Cd2SiO4 (Fddd), (001) surface, 11.8 Å film by r2SCAN meta-GGA -> calculated band-gap energy 1.89 eV
GaIn2Se2Te (Cm, No. 8), sheet, 2-layer by r2SCAN+D3(BJ) (remark: doubtful) -> conduction band minimum below the vacuum level 3.94 eV
GePdSe4 (P2/m, No. 10), sheet, 2-layer by rVV10 (remark: doubtful: the gap is so narrow that the bands may be crossed or inverted) -> calculated band-gap energy 0.11 eV
Co3Mn (P-6m2, No. 187) by PBEsol+DMFT -> calculated band-gap energy 0.00 eV
BaCrO6Se (C2, No. 5), O_i×, 27-atom cell, chemical potentials of the pure elements by r2SCAN meta-GGA -> formation energy E_f 0.88 eV
FeLiO3(100) surface (Pnna, No. 52), 7.1 Å thick by DFT (PBEsol) (remark: not the ground state) -> workfunction 6.38 eV
Pd9PtAl4 (P1), middle pair by r2SCAN+D3(BJ) -> DOS near E_F (about ±0.4 eV) 0.343 states/eV per atom
B2Hf2In (Cmmm, No. 65) by DFT (PBEsol) -> volume per atom 14.5 Å³/atom